First-principles data

GGA-PBEsol predicts that the band of the scissor of NH2 bonded to N and Ru (one mode per cell) at the reacting site after the step N2H4 → NHNH2* + H* (N2H4 dissociates at a bond to H) on clean (0001) surface of ruthenium (1.0 nm² cell) (remark: not checked against measurements; the product may have lower forms) has an infrared band strength per cell for out-of-plane polarisation of 19 km/mol.

HSE gives the Se–vacancy pair in diamond cubic Si [Fd3̄m, #227] (in its lowest form at each charge) an Ω_rel for q = +1 with EF at the valence-band maximum of -11.6 Å3, a relaxation volume ΔV_rel of the +1 charge state, Fermi energy at the conduction band edge of -14.4 Å3, a minimum dE_f/dε over defect orientations for biaxial tensile strain in the (001) plane, q = +1, EF at the VBM of 36 meV/%, a (dE_f/dε_∥)_max over orientations, (001) biaxial strain, tension positive, q = +1, EF = E_VBM of 195 meV/%, a lowest slope of formation energy vs. tensile strain among defect orientations, uniaxial stress along [110], charge +1, Fermi level at the valence band maximum of -21 meV/% and a max. dE_f/dε over orientations (uniaxial stress ∥ [110], tensile ε > 0, q = +1, EF = E_VBM) of 203 meV/%.

GGA-PBEsol predicts that Bi_6 cluster on the clean TaC(100) surface (lowest form found, unreacted with the surface) (remark: the same calculation in r2SCAN+rVV10 missed its lab check) has a binding energy per atom relative to isolated adatoms (positive = bound) of -0.15 eV, a single-atom removal energy, referenced to an isolated adatom on the surface of -0.22 eV, a binding energy per atom relative to free atoms (positive = bound) of 3.07 eV, an E_frag (4 + 2 atoms, fragments adsorbed) of 0.20 eV and an E_frag (3 + 3 atoms, fragments adsorbed) of 0.65 eV.

LAK on r2SCAN geometries gives an O atom (bonded to 1 In and 2 Ga; 3.83 Å from the defect) at an O vacancy (charge +2; the missing O was bonded to 1 In and 3 Ga; nearest metals Ga at 2.2 Å, Ga at 2.3 Å, Ga at 2.3 Å, In at 2.7 Å and Ga at 3.0 Å) in amorphous In-Ga mixed oxide with a molar In-to-Ga ratio of 1:1 (remark: such values missed their lab check; a learned potential made the glass; the sign means little, as η is near 1) an electric quadrupole coupling constant C_Q of the O-17 nucleus of 4.45 MHz.

r²SCAN gives an In atom (bonded to 5 O; to 6 O without the defect; 2.46 Å from the defect) at an O vacancy holding one H (charge +1; as H on metal; the missing O was bonded to 4 In; nearest metals In at 2.0 Å, In at 2.3 Å, In at 2.5 Å, In at 2.9 Å and Zn at 3.4 Å) in amorphous In-Zn mixed oxide with a molar In-to-Zn ratio of 5:1 (remark: not checked against measurements; a learned potential made the glass; without the cell's charged background, about 0.2 eV higher per unit of positive charge; with the core hole its sign may differ) an In 1s binding energy shift in the initial-state approximation, relative to the In mean in the pristine film of 0.22 eV and an initial-state In 1s core-level binding energy shift relative to the same atom in the defect-free structure of 0.20 eV.

r2SCAN+rVV10 on rev-vdW-DF2 geometries predicts that an ordered monolayer of the thiol C6H6S (R-SH → RS* + ½ H2, R = phenyl) on bare WC(0001), ending in W (3.42 molecules per nm², 1 per cell) (remark: not checked against measurements) has a work function of the bare surface of 5.14 eV.

r²SCAN gives a Ga atom (bonded to 4 O; 3.50 Å from the defect) at interstitial H (charge -1; as H on metal; nearest metals Ga at 1.6 Å, Zn at 1.8 Å, Zn at 3.0 Å, Ga at 3.4 Å and Ga at 3.4 Å) in amorphous Ga-Zn mixed oxide with a molar Ga-to-Zn ratio of 2:1 (remark: such values missed their lab check; a learned potential made the glass; usually not the lowest form at this charge) a gallium-71 quadrupolar coupling C_Q of 18.2 MHz and a quadrupolar asymmetry of 0.86.

ωB97M-V//ωB97X-D3(BJ) gives the gas-phase ligand exchange Mo((CH3)3CN)2(N(CH3)2)2 + Al(CH3)3 → Mo((CH3)3CN)2(N(CH3)2)(CH3) + Al(N(CH3)2)(CH3)2 (remark: not checked against measurements) an enthalpy of reaction at 298 K of -27.8 kJ/mol, a Gibbs free energy of reaction at 100 °C and 1 bar of -24.9 kJ/mol, a Gibbs free energy of reaction at 200 °C and 1 bar of -25.2 kJ/mol, a Gibbs free energy of reaction at 300 °C and 1 bar of -25.6 kJ/mol and a Gibbs free energy of reaction at 400 °C and 1 bar of -26.2 kJ/mol.